DFT results

Cu2MgMn2O6 (space group C2/m, no. 12) / r2SCAN+U / bulk modulus: 129 GPa